Computed values

formula & space group & method & remark & result \\
\hline
rhombohedral BiScBa2O6 & R-3 & r2SCAN meta-GGA & doubtful: the cell is unstable against strain in DFT & C44 89.63 GPa; polycrystalline Poisson's ratio ν (Hill average) 0.235; aggregate compressional wave velocity V_P 6.026 km/s; transverse sound velocity v_t of the polycrystalline aggregate 3.546 km/s; Debye temperature from elastic constants 477.3 K \\
cubic ZnCuCdAu & F-43m & DFT (PBEsol) & - & C44 66.89 GPa; direction-averaged Drude plasma frequency 8.985 eV; product of resistivity and electron mean free path, averaged over directions 8.406 10⁻¹⁶ Ω m²; polycrystalline Poisson's ratio ν (Hill average) 0.422 \\
tetragonal Mg3Se2Te & I-4m2 & PET-OMat-S+D3(BJ) (machine-learned potential) & - & C44 17.90 GPa; polycrystalline Poisson's ratio ν (Hill average) 0.368; aggregate compressional wave velocity V_P 4.189 km/s; transverse sound velocity v_t of the polycrystalline aggregate 1.915 km/s; Debye temperature from elastic constants 211.4 K \\
rhombohedral CdPt2Ba & R-3m & PET-OMat-S (machine-learned potential) & - & C44 10.89 GPa; polycrystalline Poisson's ratio ν (Hill average) 0.307; aggregate compressional wave velocity V_P 2.918 km/s; transverse sound velocity v_t of the polycrystalline aggregate 1.541 km/s; Debye temperature from elastic constants 171.4 K \\
Rb2Zn2H4ClF & I4/mmm & PET-MAD-S 1.6 (machine-learned potential) & - & C44 27.94 GPa; polycrystalline Poisson's ratio ν (Hill average) 0.285; aggregate compressional wave velocity V_P 4.445 km/s; transverse sound velocity v_t of the polycrystalline aggregate 2.436 km/s; Debye temperature from elastic constants 325.9 K \\
rhombohedral HfTeH2 & R3m & PET-OMAD-S (machine-learned potential) & - & C44 61.58 GPa; polycrystalline Poisson's ratio ν (Hill average) 0.170; aggregate compressional wave velocity V_P 4.522 km/s; transverse sound velocity v_t of the polycrystalline aggregate 2.852 km/s; Debye temperature from elastic constants 394.9 K \\
tetragonal Zn5SeTe4 & I-4m2 & PET-OMat-S (machine-learned potential) & - & C44 29.13 GPa; polycrystalline Poisson's ratio ν (Hill average) 0.291; aggregate compressional wave velocity V_P 3.696 km/s; transverse sound velocity v_t of the polycrystalline aggregate 2.008 km/s; Debye temperature from elastic constants 218.8 K \\
hexagonal NiTaGe & P-6m2 & MACE-MPA-0 (machine-learned potential) & - & C44 113.5 GPa; polycrystalline Poisson's ratio ν (Hill average) 0.347; aggregate compressional wave velocity V_P 5.266 km/s; transverse sound velocity v_t of the polycrystalline aggregate 2.550 km/s; Debye temperature from elastic constants 352.4 K \\
rhombohedral In4PAs2Sb & R3m & DFT (PBEsol) & - & C44 22.00 GPa; polycrystalline Poisson's ratio ν (Hill average) 0.301; empirical Vickers hardness estimate 3.695 GPa; aggregate compressional wave velocity V_P 3.973 km/s; transverse sound velocity v_t of the polycrystalline aggregate 2.119 km/s; Debye temperature from elastic constants 229.3 K \\
hexagonal Cu3Ni2Ag & P6/mmm & EAM (force field) & - & C44 35.84 GPa; polycrystalline Poisson's ratio ν (Hill average) 0.349; aggregate compressional wave velocity V_P 4.860 km/s; transverse sound velocity v_t of the polycrystalline aggregate 2.341 km/s; Debye temperature from elastic constants 325.2 K \\
rhombohedral AlMo3Nb2 & R-3m & PET-OMat-S (machine-learned potential) & - & C44 75.52 GPa; polycrystalline Poisson's ratio ν (Hill average) 0.310; aggregate compressional wave velocity V_P 6.115 km/s; transverse sound velocity v_t of the polycrystalline aggregate 3.211 km/s; Debye temperature from elastic constants 417.0 K \\
tetragonal ZnInY4 & P4/mmm & SevenNet-0 (machine-learned potential) & - & C44 12.73 GPa; polycrystalline Poisson's ratio ν (Hill average) 0.406; aggregate compressional wave velocity V_P 3.607 km/s; transverse sound velocity v_t of the polycrystalline aggregate 1.433 km/s; Debye temperature from elastic constants 159.8 K \\
tetragonal AlTa8 & I4/mmm & EAM (force field) & - & C44 74.37 GPa; polycrystalline Poisson's ratio ν (Hill average) 0.338 \\
tetragonal BiCsF4 & P4/mmm & SevenNet-l3i5 (machine-learned potential) & - & C44 16.05 GPa; polycrystalline Poisson's ratio ν (Hill average) 0.297; aggregate compressional wave velocity V_P 3.809 km/s; transverse sound velocity v_t of the polycrystalline aggregate 2.048 km/s; Debye temperature from elastic constants 254.1 K \\
tetragonal Cd4SSe2Te & I-42m & PET-MAD-S 1.6+D3(BJ) (machine-learned potential) & - & C44 20.90 GPa; polycrystalline Poisson's ratio ν (Hill average) 0.371; aggregate compressional wave velocity V_P 3.517 km/s; transverse sound velocity v_t of the polycrystalline aggregate 1.592 km/s; Debye temperature from elastic constants 174.2 K \\
trigonal Au2CaBaSb2 & P-3m1 & PET-MAD-S 1.6 (machine-learned potential) & - & C44 25.67 GPa; polycrystalline Poisson's ratio ν (Hill average) 0.266; aggregate compressional wave velocity V_P 3.435 km/s; transverse sound velocity v_t of the polycrystalline aggregate 1.941 km/s; Debye temperature from elastic constants 211.0 K \\